Task: estimate the DFT-PBE result for Al2Ga3InN6 [Cm, No. 8] ((001) biaxial strain, ε = +0.75%).
Answer: hole mass (harmonic mean over directions) 0.564 m_e, energy relative to the unstrained cell 1.481 meV/atom and mean in-plane stress, positive in tension 2.733 GPa

Task: estimate the DFT (LDA) result for 2H-carborundum.
Answer: hole mass (harmonic mean over directions) 0.753 m_e, shear modulus (Hill average) 189.6 GPa, Young's modulus (Hill average) 446.8 GPa, elastic constant C11 520.3 GPa and elastic constant C12 116.6 GPa
In experiments on SiC (alpha, wurtzite, P63mc), the hole mass is 1 m_e (300 K). In experiments on SiC (phase not stated), the shear modulus is 179 GPa (ceramic, armour-grade tile, density 3.152 g/cm3, ultrasonic) and the Young's modulus is 430 GPa (fibre).